Computed values

ωB97M(2)//PBE0-D3(BJ) run on the gas-phase reaction SiH2(NHtBu)2 + NH3 → SiH(NH2)(NHtBu)2 + H2 (remark: not checked against measurements; the barrier from the reactants' complex may be much higher) finished: activation enthalpy at 298 K (one step, from separated reactants) = 139.1 kJ/mol
r²SCAN-D4//ωB97X-D3(BJ) run on vapor-phase N2H4 addition to MoOF4 producing Mo(NH2NH)(OH)F4 (remark: not checked against measurements) finished: activation enthalpy at 298 K (from separated reactants, singlet path) = 31.2 kJ/mol
r²SCAN-D4//PBE0-D3(BJ) run on gas-phase reaction ZrF4 + H2S → ZrF3(SH) + HF (remark: not checked against measurements; the saddle lies below the separated products; the barrier from the reactants' complex may be much higher) finished: activation enthalpy at 298 K (one step, from separated reactants) = 39.5 kJ/mol
ωB97M-V//PBE0-D3(BJ) run on gas-phase reaction Y(dmap)3 + H2O → Y(OH)(dmap)2 + Hdmap, dmap: 1-dimethylamino-2-propoxo (remark: not checked against measurements; the saddle lies below the separated products; the reactants first form a complex; the barrier from the reactants' complex may be much higher) finished: activation enthalpy at 298 K (one step, from separated reactants) = -58.9 kJ/mol, Gibbs energy of activation at 298 K and 1 bar (one step, from separated reactants) = -9 kJ/mol, Gibbs energy of activation at 500 K and 1 bar (one step, from separated reactants) = 25 kJ/mol, Gibbs energy of activation at 700 K and 1 bar (one step, from separated reactants) = 57 kJ/mol
ωB97M-V//ωB97X-D3(BJ) run on gas-phase formation of WO(OOH)Cl3 and HCl from WOCl4 and H2O2 by protonolysis (remark: this method missed its lab check on activation energies) finished: activation enthalpy at 298 K (from separated reactants, singlet path) = 18.3 kJ/mol
CCSD(T)//PBE0-D3(BJ) run on gas-phase reaction Ru(EtCp)2 + HF → Ru(EtCp)F + EtCpH (remark: not checked against measurements; the saddle lies below the separated products; the barrier from the reactants' complex may be much higher) finished: activation enthalpy at 298 K (one step, from separated reactants) = 187.6 kJ/mol
r²SCAN-D4//PBE0-D3(BJ) run on gas-phase reaction SiH3Et → SiH2 + C2H6 (remark: the same calculation in ωB97M-V missed its lab check) finished: activation enthalpy at 298 K (one step) = 270.9 kJ/mol
PBE0-D3(BJ) run on gas-phase reaction SiMe3(OiPr) → SiHMe3 + Me2CO (remark: not checked against measurements) finished: activation enthalpy at 298 K (one step) = 279.0 kJ/mol, activation entropy at 298 K and 1 bar (one step) = -10 J/(mol K)
optB88-vdW//PBE0-D3(BJ) run on gas-phase reaction AlH2Br → AlH + HBr (remark: the same calculation in ωB97M-V missed its lab check on main-group barriers; the saddle lies below the separated products) finished: activation enthalpy at 298 K (one step) = 240.2 kJ/mol
ωB97M-V//PBE0-D3(BJ) run on gas-phase reaction Zr(NMe2)(OMe)3 → ZrH(OMe)3 + MeN=CH2 (remark: not checked against measurements; the saddle lies below the separated products) finished: activation enthalpy at 298 K (one step) = 167.9 kJ/mol, Gibbs energy of activation at 298 K and 1 bar (one step) = 173 kJ/mol, Gibbs energy of activation at 500 K and 1 bar (one step) = 175 kJ/mol, Gibbs energy of activation at 700 K and 1 bar (one step) = 177 kJ/mol
PBE0-D3(BJ) run on gas-phase reaction ZnH(OH) → Zn + H2O (remark: not checked against measurements) finished: activation enthalpy at 298 K (one step) = 267.8 kJ/mol, activation entropy at 298 K and 1 bar (one step) = 16 J/(mol K)
r²SCAN+rVV10//PBE0-D3(BJ) run on gas-phase reaction Al(C2H5)2Br → AlH(C2H5)Br + C2H4 (remark: the same calculation in ωB97M-V missed its lab check on main-group barriers; the saddle lies below the separated products) finished: activation enthalpy at 298 K (one step) = 119.4 kJ/mol